Calculated properties

W(110), with half a layer of O in threefold hollows (2×1), surface W atom (bonded to O and 10 W, and to C of the adsorbate; 1.1 Å below the adsorbate-free surface's top heavy atom) beside the adsorbed product of the step ZnEt2 → ZnEt* + Et*, coverage 0.88 per nm² | r2SCAN on r2SCAN+rVV10 geometries (remark: the product may have lower forms) | ground-state partial charge on W from Bader analysis: 0.63 e | Bader charge on core-ionised W, counting the hole's positive charge: 0.07 e
ScAl (Pm-3m), W-for-Sc substitution (WSc) | r²SCAN | q_Bader(W): -2.57 e | magnetic moment on the W atom: 0 μB | trace of the relaxation volume tensor: -6.7 Å^3 | shortest tungsten-aluminum distance: 2.64 Å | shortest tungsten-scandium distance: 3.06 Å
bixbyite indium oxide, W-for-In substitution neighboring a Mg-for-In substitution (WIn–MgIn), charge +2, on the In site with 6 O at 2.18 Å and the In site with 6 O at 2.13 to 2.23 Å, atom: W with 6 O at 1.85 to 2.11 Å, part of the defect | r²SCAN | ground-state q_Bader(W): 3.01 e
(0001) surface of 4H-SiC with every top-layer Si atom terminated by a single OH, W atom (in F5W; bonded to 5 F, and to O of the surface) of the adsorbed product of the step O-H* + WF6 → O-WF5* + HF, surface coverage 1.02 nm⁻² | r2SCAN on r2SCAN+rVV10 geometries (remark: an idealized termination; the product may have lower forms) | ground-state partial charge on W from Bader analysis: 3.37 e
Ta4N3 (I4/mmm), W-for-Ta substitution (WTa), vacancy-ordered rock-salt structure, lowest-energy inequivalent site | r²SCAN | q_Bader(W): 0.88 e | magnetic moment on the W atom: 0 μB | trace of the relaxation volume tensor: -1.7 Å^3 | shortest tungsten-nitrogen distance: 2.13 Å